Calculations on cubic MgOSc3 (Pm-3m) with r2SCAN+rVV10 yield a calculated band gap of 0.0 eV.